Compound; System; Method; Remark; Work of cleaving inside the Ru, leaving its interfacial layer attached [J/m²]
the coincidence interface of Ru(0001) with Ti-terminated TiN(111); matched at 16:13 surface cells, rotated by 13.9°, TiN strained by 0.3% and 0.3%; RPBE; "not checked against measurements; an idealized interface"; 4.19